Simulation summary

r2SCAN+rVV10 predicts that an inhibitor layer of aniline (bound by aniline + Cl* → C6H6N* + HCl) on Cl-terminated Si(100)-(2×1), one Cl per surface dimer atom (supercell area 1.18 nm², surface density 0.8 molecules per nm²) (remark: this layer may not form) has a highest occupied level of the slab (relative to vacuum) of -5.53 eV and a lowest unoccupied level of the slab (relative to vacuum) of -4.42 eV. LAK on r2SCAN geometries predicts that a Zn atom (bonded to 5 O; 3.74 Å from the defect) at interstitial H (charge -1; as a hydroxyl; nearest metals Zn at 2.6 Å, In at 2.6 Å, In at 2.7 Å, Ga at 3.0 Å and In at 3.4 Å) in a-InGaZnO4 (cooling rate 270 K/ps) (remark: such values missed their lab check; a learned potential made the glass; metals trap two of the electrons, and in HSE06 such forms are almost never as stable as charge +1) has a quadrupole coupling C_Q of ⁶⁷Zn of 20.2 MHz. rev-vdW-DF2 gives subsurface H interstitial at the Si-terminated (112) surface of tetragonal MoSi2 (H coverage 9.7 atoms/nm² (8 per cell), most weakly bound atom at its most stable subsurface site within 2.15 Å of the surface, the rest staying adsorbed) a vibrational frequency of H in the fixed host (lowest of three modes) of 707 cm⁻¹, a vibrational frequency of H in the fixed host (middle of three modes) of 1047 cm⁻¹ and a vibrational frequency of H in the fixed host (highest of three modes) of 1311 cm⁻¹. r2SCAN+rVV10//rev-vdW-DF2 predicts that atomic H on NH-precovered Ru(0001) (9.8 NH/nm²) (1.02 nm² of surface per periodic cell) (remark: the same calculation in rev-vdW-DF2 missed its lab check on clean surfaces) has a formation energy (against H2(g)) of -0.30 eV and a change in adsorption energy from the clean surface (positive if weaker) of 0.43 eV. r2SCAN meta-GGA predicts that a Zn atom (bonded to 4 O at 1.95 to 2.05 Å) (the lower in coupling of 2 such) in amorphous indium-zinc oxide (1:3 In:Zn) (sample 4, generated by quenching, no defect introduced) (remark: such values missed their lab check; a learned potential made the glass) has a quadrupole coupling C_Q of ⁶⁷Zn of 12.0 MHz and a field-gradient asymmetry η of 0.85. r2SCAN meta-GGA gives Zn-Hf co-doped wurtzite AlN with 8.33% Zn and 8.33% Hf on the cation sites (0 GPa, Al40Zn4Hf4N48 quasirandom supercell, single configuration) (remark: not checked against measurements) a lattice constant a of 3.166 Å and a lattice constant c of 5.016 Å. r2SCAN-D4//ωB97X-D3(BJ) predicts that the gas-phase bond fission of SnCl(NH2)2 yielding Sn(NH2)2 + Cl (remark: not checked against measurements) has a bond dissociation energy at 0 K of 2.29 eV. r2SCAN meta-GGA predicts that Sb on B's site in cubic BAs (F-43m) has a distance from the Sb atom to its nearest neighbour, As (charge +2) of 2.43 Å, a displacement of the Sb atom from the lattice site (charge +2) of 0.07 Å, a distance from the Sb atom to its nearest neighbour, As (charge +1) of 2.46 Å, a displacement of the Sb atom from the lattice site (charge +1) of 0.02 Å, a distance from the Sb atom to its nearest neighbour, As (charge 0) of 2.49 Å and a displacement of the Sb atom from the lattice site (charge 0) of 0.39 Å.